Calculated properties

At the HSE06 level, AlZr$_{2}$Y in P4/mmm, #123 shows an elastic constant C33 of 116.3 GPa, an elastic constant C44 of 50.86 GPa, a Poisson's ratio (Hill average) of 0.257, a longitudinal speed of sound in a polycrystal of 5.085 km/s, a transverse speed of sound in a polycrystal of 2.910 km/s and an elastic Debye temperature of 340.4 K.
According to MVS, scandium tantalate (ScTaO$_{4}$) in C2/m, #12 has a mean electron mass of 0.96 m_e.
At the PBEsol level, Al$_{2}$GaBSb$_{4}$ in R3m, #160 shows a calculated band gap of 0.00 eV.
At the r2SCAN level, AgCa$_{2}$O$_{6}$I in R3, #146 (+3% uniaxial strain along [1-100]) (remark: doubtful: this method may have relaxed the cell to another structure than the given one) shows a volume of 14.0 Å³/atom.
According to PBEsol, Sc$_{4}$Sb$_{2}$AsTe in Cmmm, #65 has a lowest optical phonon at the zone centre (negative if imaginary) of 72.91 cm⁻¹.
At the LDA level, SnCd4Se5 in I-4 (+3% biaxial strain in the (001) plane) shows an energy relative to the unstrained cell of 4.794 meV/atom and a mean in-plane stress, positive in tension of 0.851 GPa.
According to HSE06, ordered BaSe$_{0.8}$Te$_{0.2}$ in I4/m, #87 (on the lattice of Sr5Se4Te) (remark: without LO-TO splitting) has a top optical phonon of 176 cm-1.
At the WC level, Sr$_{2}$P in Pnnm, #58 shows a density of states within about 0.2 eV of the Fermi level of 0.923 states/eV per atom.